Computed values

HSE06 on r2SCAN+rVV10 geometries run on wurtzite Al0.75Sc0.25N with 4.17% Gd on the cation sublattice, zero pressure, one Al34Sc12Gd2N48 SQS (remark: this method missed its lab check; 4f levels left out) finished: calculated band gap (counting any defect levels) = 4.61 eV
HSE06 on r2SCAN+rVV10 geometries run on HfO2:La (6.25 cat%) in the monoclinic P21/c phase with compensating V_O on 1.56% of sites, -2% biaxial strain relative to the polar phase's (001) plane, lowest-energy orientation for this phase, one Hf30La2O63 SQS cell (remark: not checked against measurements) finished: calculated band gap (counting any defect levels) = 5.20 eV
HSE06 on r2SCAN+rVV10 geometries run on 180° polarization domain wall on the (010) plane of orthorhombic HfO2 (space group No. 29, Pca2_1), with the tetragonal pattern reversed and the polar layers in register, which is locally Pbca, strained across the polar axis by -3% along a and 0% along b (remark: not checked against measurements) finished: calculated band gap (of a single domain, on the supercell's k-mesh) = 6.07 eV, calculated band gap (with the walls, on the supercell's k-mesh) = 5.99 eV, valence band edge relative to a single domain's = -0.02 eV, conduction band edge relative to a single domain's = -0.10 eV
GGA-PBEsol run on wurtzite Al0.75Sc0.25N with 8.33% In on the cation sublattice, zero pressure, one Al32Sc12In4N48 SQS (remark: the same calculation in HSE06 missed its lab check) finished: calculated band gap (counting any defect levels) = 3.14 eV
HSE run on lutetium and tantalum co-doped Hf0.5Zr0.5O2, monoclinic P21/c polymorph, 12.5% and 12.5% of cation sites respectively, zero pressure, one Hf12Zr12Lu4Ta4O64 SQS (remark: not checked against measurements) finished: calculated band gap (counting any defect levels) = 5.02 eV
HSE run on polar o-Hf0.5Zr0.5O2 with 3.12% of the cations replaced by Ba and 1.56% of the O sites left vacant as compensation, zero pressure, one Zr16Hf15BaO63 SQS (remark: not checked against measurements) finished: calculated band gap (counting any defect levels) = 5.42 eV
HSE06 on r2SCAN+rVV10 geometries run on Ti-doped tetragonal Hf0.5Zr0.5O2 (P42/nmc) with 6.25% of the cation sites substituted, 0% biaxial strain relative to the polar phase's (111) plane, lowest-energy orientation for this phase, one Hf15Zr15Ti2O64 SQS cell (remark: not checked against measurements) finished: calculated band gap (counting any defect levels) = 5.18 eV
GGA-PBEsol run on polar orthorhombic (Pca2_1) Hf0.5Zr0.5O2, La on 6.25% of cation sites, compensating O vacancies on 1.56% of O sites, uncompensated O vacancies on 1.56% of O sites, zero pressure, one Hf15Zr15La2O62 SQS (remark: not checked against measurements) finished: calculated band gap (counting any defect levels) = 0.34 eV
HSE06 on r2SCAN+rVV10 geometries run on rutile TiO2 with 4 La_Ti and 2 V_O per 8-f.u. cell, lowest arrangement found, stress-free, space group Cc (remark: not checked against measurements; the rutile cell is probably only metastable; the rutile cell is partly reconstructed) finished: calculated band gap = 4.56 eV
HSE06 on r2SCAN+rVV10 geometries run on wurtzite AlN with Zn on 25% of the cation sites and Si on 25% of the cation sites, stress-free, one quasi-random Al24Zn12Si12N48 cell, lowest unconstrained path found for polarization reversal in 48 formula units finished: calculated band gap (at the transition state) = 3.10 eV
r²SCAN run on wurtzite AlN with Zn on 4.17% of the cation sites and O on 4.17% of the anion sites, zero pressure, one Al46Zn2N46O2 SQS (remark: the same calculation in HSE06 missed its lab check) finished: calculated band gap (counting any defect levels) = 4.40 eV
r2SCAN+rVV10 run on rock-salt MgO, (111) film clamped to the lattice of NbN, space group R-3m (remark: not checked against measurements) finished: calculated band gap = 4.56 eV
HSE06 on r2SCAN+rVV10 geometries run on anatase TiO2 with 1 In for Ti and 1 V for Ti in 8 formula units, lowest arrangement found, stress-free, space group Cmm2 (remark: not checked against measurements) finished: calculated band gap = 3.37 eV
GGA-PBEsol run on polar o-HfO2 with 3.12% of the cations replaced by Sr and 1.56% of the O sites left vacant as compensation, (001) film, 0% epitaxial strain, one Hf31SrO63 SQS supercell (remark: not checked against measurements) finished: calculated band gap (counting any defect levels) = 3.69 eV
GGA-PBEsol run on layered hexagonal (held flat) Al0.67Sc0.33N with Ga on 50% of the cation sites, stress-free, one quasi-random Ga24Sc16Al8N48 cell (remark: the same calculation in HSE06 missed its lab check) finished: calculated band gap (counting any defect levels) = 1.81 eV
optB86b-vdW run on a parallel bilayer of boron phosphide on WS2 in AbA Ca stacking, sites lettered from the bottom, anions in capitals, strained to a common lattice (remark: not checked against measurements) finished: calculated band gap = 0.94 eV